Calculated properties

C at the Σ9 (114)[1$\bar{1}$0] symmetric tilt grain boundary in fcc Ir (interstitial solute, areal density 0.8 nm⁻²) was studied in PBEsol + Landauer transport (remark: the same calculation in r2SCAN missed its lab check on pure metals' clean boundaries; a lower structure may exist; may not be converged), where its segregation-induced change in GB specific resistance equals 0.033 fΩ m², its resistance-area product equals 0.576 fΩ m², its mean electron reflection probability equals 54.3 % and its areal Landauer conductance equals 0.9424 ×10¹⁵ S/m².
Within LAK + Landauer transport, B at the grain boundary of a Σ13 (510)[001] symmetric tilt bicrystal of bcc W (interstitial solute, areal density 1.3 nm⁻²) (remark: the same calculation in r2SCAN missed its lab check on pure metals' clean boundaries; may not be converged) is found to have a segregation-induced change in GB specific resistance of -0.066 fΩ m², a resistance-area product of 0.791 fΩ m², a mean electron reflection probability of 38.1 % and an areal Landauer conductance of 0.4813 ×10¹⁵ S/m².
the fcc Rh Σ7(321)[$\bar{1}$11] symmetric tilt GB with W solute (sitting substitutionally on Rh positions, solute excess counted as 1.23 solute atoms per nm²) was studied in r2SCAN + Landauer transport (remark: this method missed its lab check on pure metals' clean boundaries; the solute hardly binds there; the solute's site lies off the boundary plane; may not be converged), where its segregation-induced change in GB specific resistance equals 0.049 fΩ m², its resistance-area product equals 0.553 fΩ m², its mean electron reflection probability equals 56.1 % and its areal Landauer conductance equals 1.015 ×10¹⁵ S/m².